{"compound": "Al2GaBNP3", "space_group": "Amm2", "method": "DFT (PBEsol)", "mean distance from Al to its nearest neighbour [Å]": 1.900}